Computed values

the surface step CHCHCCH2O* + O* → CHCHCCHO* + OH* on the (10-15) face of ruthenium was studied in r2SCAN+rVV10//rev-vdW-DF2 (remark: not checked against measurements), where its reaction energy (each species adsorbed separately) equals -0.08 eV. m-HfO2 (211) twin boundary was studied in DFT (PBEsol) (remark: from thin grains and few k-points, so it can be tenths of an eV off; the two grains' band edges are offset, which narrows the gap; may depend on the cell's size), where its highest occupied level relative to the bulk valence band maximum equals 0.17 eV and its lowest empty level relative to the bulk conduction band minimum equals 0.14 eV. Within r2SCAN meta-GGA, an O atom (bonded to 3 In; 3.48 Å from the defect) at interstitial H (charge -1; as a hydroxyl; nearest metals Zn at 2.5 Å, Zn at 2.6 Å, In at 2.6 Å, In at 2.8 Å and Ga at 2.8 Å) in amorphous In-Ga-Zn oxide (In:Ga:Zn = 2:1:1) (remark: such values missed their lab check; a learned potential made the glass; metals trap two of the electrons, and in HSE06 such forms are almost never as stable as charge +1; includes a lasting rearrangement of the glass) is found to have a quadrupole coupling C_Q of ¹⁷O of 4.91 MHz and a field-gradient asymmetry η of 0.40. CF3/W(110), clean surface (coverage 0.88 per nm², intact) was studied in r2SCAN+rVV10 (remark: at best metastable, as a reacted form is lower in r2SCAN+rVV10), where its net Bader charge on the adsorbate equals -0.72 e, its work function change on adsorption equals 0.02 eV and its magnitude of the adsorbate's Hirshfeld spin moment equals 0.00 μB. Within ωB97X-D3(BJ), an intermediate of the gas-phase ligand exchange Ru(Me-amd)2(CO)2 + Si2H6 → RuH(Me-amd)(CO)2 + CH3NC(CH3)N(CH3)SiH2SiH3 (singlet, with both the old and the new bonds; Me-amd: N,N'-dimethylacetamidinate) is found to have a Si-N distance (bond that the reaction forms) of 1.96 Å and a Si-N Mayer bond order (bond that the reaction forms) of 0.64. Within scalar-relativistic ωB97M-V, an isolated pair of neutral Si and Ca atoms (lowest electronic state found, head-on collision, by centre-of-mass energy) (remark: not checked against measurements) is found to have a distance of closest approach (at 1000 eV) of 0.4328 Å and a distance of closest approach (at 3000 eV) of 0.2731 Å. Within HSE06 on r2SCAN+rVV10 geometries, a 5-layer stack of BN in Ab Bc Ab Bc Ca stacking (sites lettered from the bottom, anions in capitals) (remark: not checked against measurements) is found to have a mean electrostatic potential at layer 2's atoms minus layer 1's (from the bottom) of 129.6 mV, a mean electrostatic potential at layer 3's atoms minus layer 2's (from the bottom) of -110.0 mV, a mean electrostatic potential at layer 4's atoms minus layer 3's (from the bottom) of 113.8 mV and a mean electrostatic potential at layer 5's atoms minus layer 4's (from the bottom) of 91.6 mV. Within r2SCAN+rVV10, wurtzite AlN co-doped with Ga (16.7% of cation sites) and Gd (16.7% of cation sites) (stress-free, one quasi-random Al32Ga8Gd8N48 cell) is found to have an effective coordination number of N of 3.6 and a mean bond length of N of 1.934 Å. Within r2SCAN ΔSCF on HSE06 geometries, an O atom (bonded to 2 Si at 1.61 to 1.67 Å with an angle of 139°; 3.3 Å from the defect's centre; 0.7 Å into the amorphous SiO2 from the Si/SiO2 interface at the channel's upper face) at a Si dangling bond (backed by three Si, a centre of the Pb family) (charge 0; spin moment 1 μB; 0.8 Å into the Si from the Si/SiO2 interface at the channel's upper face) in a stack of HfO2/SiO2 bilayer on (110) silicon (remark: atoms' shifts narrowly missed their lab check; one small model of the interface; the mean of any spin-split line) is found to have a core-level O 1s binding-energy shift (relative to the same atom without the defect) of -0.01 eV. Within DFT (PBEsol), V_O in Pt(111)/a-ZrO2/Pt(111) (2.1 Å from the electrode's outer plane at interface 1, at a site bonded to 1 Pt + 3 Zr, 9.9×10¹³ per cm²) (remark: one site in one model) is found to have a number of Bader electrons that the electrode gains from the defect of 0.82. Bis(cyclopentadienyl)ruthenium adsorbed on a full inhibitor layer of butylphosphonic acid (bound by BuPO3H2 → PC4H10O3* + ½ H2; 5.4 per nm²) on clean Cu(111) (1.48 nm² cell) was studied in transition-state theory on r2SCAN+rVV10 (remark: not checked against measurements; with estimated vibrations), where its log10 of the rate constant of molecular desorption in s⁻¹ (150 °C) equals 12.2. the gas-phase reaction PH2F → PH + HF was studied in r2SCAN-D4//PBE0-D3(BJ) (remark: not checked against measurements), where its reaction enthalpy at 298 K equals 214.4 kJ/mol. Within DFT (PBEsol), orthorhombic Mg2Pb (magnesium plumbide) (Pnma) (r2SCAN structure, axes b < a < c) is found to have a ballistic conductance per area (across the (111) plane) of 0.342 ×10¹⁵ S/m². Within HSE06 on r2SCAN+rVV10 geometries, Mg-doped layered hexagonal ZnO (16.7% of cation sites, layers held flat) (clamped to the wurtzite phase's (0001) plane at -3% biaxial strain, one quasi-random Zn40Mg8O48 cell) (remark: not checked against measurements) is found to have an energy relative to the wurtzite film of 385.4 meV per formula unit. atomic O adlayer on Si-terminated tetragonal WSi2(112) (1.24 nm² cell) was studied in r2SCAN+rVV10//rev-vdW-DF2 (remark: not checked against measurements; the surface itself rearranges; at best metastable in rev-vdW-DF2; may be far too high, as forms that rebuild the surface were set aside), where its mean formation energy per adsorbate (19.3 per nm², against O2(g)) equals -3.40 eV. Within r2SCAN+rVV10, a gain peak (mostly the P-H stretch of PH2 bonded to Si) in the infrared difference spectrum (after less before, reacting groups only, field normal to the surface, 20 cm-1 line width) of the step PH3(g) → PH2* + H* (at the two atoms of one dimer (bare Si and bare Si)) on clean Si(001)-(2×1) surface (2.4 nm² cell) (remark: not checked against measurements; this method's intensities are noisy on Si and Ge, and weak ones by twofold or more; the product may have lower forms) is found to have an infrared intensity gained (per cell, as that of one line of the same height) of 2.9 km/mol. an isolated Mo adatom on Co(0001) whose top layer contains Sb at a fraction of 1/4 was studied in RPBE (remark: the same calculation in r2SCAN+rVV10 missed its lab check on metal adatoms; the adatom is metastable, as it's lower once it enters or rearranges the surface; the added element's arrangement is assumed), where its adsorption energy from the free atom (negative if bound) equals -3.060 eV. Within transition-state theory on rev-vdW-DF2//r2SCAN+rVV10, the reaction N2H4 → NHNH2* + H* (dissociative adsorption) on clean Rh(111) (0.99 nm² cell) (remark: r2SCAN+rVV10 missed its lab check on barriers; its electronic state is in doubt; r2SCAN+rVV10's magnetism here may be an artefact) is found to have a log10 of the rate constant of crossing the barrier in s⁻¹ (from the adsorbed state, 100 °C) of 4.4, a log10 of the rate constant of crossing the barrier in s⁻¹ (from the adsorbed state, 200 °C) of 6.2, a log10 of the rate constant of crossing the barrier in s⁻¹ (from the adsorbed state, 300 °C) of 7.4 and a log10 of the rate constant of crossing the barrier in s⁻¹ (from the adsorbed state, 400 °C) of 8.2. a Si dangling bond (backed by two O and one Ge) near the interface of SiO2 on Ge(001) (1.1 Å into the amorphous SiO2 from interface 2, total charge +1, reaction: Si-H + H on an anion → bare Si + H2) was studied in HSE06 hybrid DFT (remark: one path at one site in one model; the bonds that change differ from those named; the reactants have a lower arrangement; this method missed its lab check), where its forward barrier equals 0.65 eV and its reaction energy (final less initial state) equals -0.59 eV. Within B2GP-PLYP-D3(BJ)//ωB97X-D3(BJ), dissociative ionization of gaseous CoCl(OH) to CoCl⁺ + OH + 2e⁻ by electron impact (remark: not checked against measurements) is found to have a thermochemical threshold energy at 0 K of 12.79 eV. A Ga atom (bonded to 4 O at 1.81 to 1.88 Å) in amorphous InGaZnO4 (a-InGaZnO4) (defect-free, quenched sample 8) was studied in LAK on r2SCAN geometries (remark: such values missed their lab check; a learned potential made the glass), where its quadrupole coupling C_Q of ⁷¹Ga equals -14.3 MHz. Within rev-vdW-DF2, the band of the Si-O stretch of OH bonded to Si (mixed with the bend of OH bonded to Si; motion of the slab's own bonds; 4 modes per cell) at the reacting site before the step O-H* + RuCp2 → O-Ru(C5H5)* + CpH on low-cristobalite SiO2(101) (single-silanol coverage: 4.9 nm⁻²) (1.6 nm² cell) is found to have a mean length of the stretching bonds of 1.644 Å. Within DFT-LDA, zinc blende GaN with In on 25% of the cation sites (stress-free, one quasi-random Ga36In12N48 cell) (remark: the same calculation in HSE06 missed its lab check) is found to have a calculated band gap (counting any defect levels) of 1.1 eV. Within PBE0-D3(BJ), the gas-phase reaction AlMe2Cl + HF → AlMeFCl + CH4 is found to have a reaction enthalpy at 298 K of -172.2 kJ/mol and a reaction entropy at 298 K and 1 bar of -6 J/(mol K). Within transition-state theory on r2SCAN+rVV10 (no better than guessing on published processes), the initial uptake of dicarbonyl(methylcyclopentadienyl)(nitrosyl)molybdenum with no inhibitor on clean Ru(0001) compared with amorphous SiO2 with an OH density of 4.1 nm⁻² (precursor at 10 Pa) (remark: this method missed its lab check on sticking probabilities; first steps on ideal surfaces, not a film's selectivity; one patch of a glass that a learned potential made; the slab has a lower form; this approach missed its lab check on selectivity; uptake on Ru(0001) may be too high) is found to have a log10 of the uptake rate on Ru(0001) over that on SiO2 (150 °C) of 13.4, a log10 of the uptake rate on Ru(0001) over that on SiO2 (250 °C) of 11.8 and a log10 of the uptake rate on Ru(0001) over that on SiO2 (350 °C) of 10.7. Within scalar-relativistic r2SCAN, the phosphorus–calcium neutral-atom pair in isolation (lowest electronic state found, spin-unrestricted) is found to have a net number of unpaired spins (1.6 Å apart) of 1, a net number of unpaired spins (1.8 Å apart) of 1, a net number of unpaired spins (2 Å apart) of 1 and a net number of unpaired spins (2.2 Å apart) of 1. The reaction N-H* + MoCl5 → N-MoCl4* + HCl at a full inhibitor layer of 2,2,6,6-tetramethyl-3,5-heptanedione (enol) (bound by Hthd + NH2* → C11H19O2* + NH3; 1.7 per nm²) on a-Si3N4 with 4.3 NH2/nm² and 4.3 NH/nm² (1.16 nm² cell, gas at 10 Pa) was studied in transition-state theory on optB88-vdW//r2SCAN+rVV10 (remark: not checked against measurements; a higher saddle may lie on the way; from a constrained structure, not a true saddle; its edge-sharing tetrahedra may be unusually reactive; one patch of a glass that a learned potential made; the slab has a lower form; with estimated vibrations), where its log10 of the reaction probability per collision (400 °C) equals -13.8. Ni on the Al site at the Σ3 (112)[1-10] symmetric tilt grain boundary of CsCl-type NiAl (4.98 solute atoms per nm²) was studied in LAK + Landauer transport (remark: the same calculation in r2SCAN missed its lab check on pure metals' clean boundaries; the solute changed the boundary's structure; may not be converged), where its specific resistance added to the clean boundary's equals 0.215 fΩ m², its specific resistance equals 0.521 fΩ m², its mean electron reflection probability equals 35.2 % and its Landauer conductance per area equals 0.6765 ×10¹⁵ S/m². Within r2SCAN (VASP), P_C at the (0001) double Shockley stacking fault (2SSF) of type (6,2) in hexagonal SiC (silicon carbide) (P6_3mc) (4H polytype, Zhdanov numbers counted towards the Si face, charge +1) (remark: not checked against measurements; uncertain by about 0.01 eV from the potential step across the fault) is found to have a segregation energy (on the site nearest the fault plane, negative if bound, from the bulk's cubic site, from the side of the polar fault on which the guest's energy is lower) of 0.171 eV and a segregation energy (on the lowest site near the fault, negative if bound, from the bulk's cubic site, from the side of the polar fault on which the guest's energy is lower) of 0.011 eV. Within HSE06 hybrid DFT, Se-site Au in free-standing 2H-MoSe2 single layer (remark: a lower bound, as the guest's own compounds aren't counted; not checked against measurements) is found to have a formation energy when neutral (Mo-rich, with Au from fcc Au) of 1.95 eV and a formation energy when neutral (Se-rich, with Au from fcc Au) of 3.10 eV. Within ωB97M-V/C-PCM//B3LYP-D4, germanium Ge-Ge bond oxidation (aqueous, oxidizer H2O2, cluster model GeH(GeH3)2-GeH3) (3 further explicit waters, etchant at 1 mol/L, one-step oxidation) (remark: this method missed its lab check; B3LYP-D4 and ωB97M-V disagree, so the saddle may be misplaced; probably too high, as this functional overestimates saddles with a long O-O bond; ωB97M-V's barriers for Ge and SiGe are far above those from measured etch rates) is found to have a Gibbs energy barrier at 25 °C (largest rise from the reactants or any minimum reached first) of 180.0 kJ/mol and a log10 of the Eyring rate per bond in s⁻¹ (25 °C, 1 mol/L of etchant) of -18.7. the aqueous conversion of [Ru(NH2OH)2(H2O)4]³⁺ (octahedral, doublet, ligand bound by 1 O on N and 1 amine N, protonated at O on N and amine N) to [Ru(NH2OH)2(H2O)4]³⁺ (octahedral, doublet, ligand bound by 2 O on N, protonated at amine N ×2) (ligand, in any protonation state: hydroxylamine) was studied in r2SCAN-D4/SMD//B3LYP-D4 with no outer waters (remark: not checked against measurements), where its standard Gibbs energy change at 25 °C equals -2.0 kJ/mol.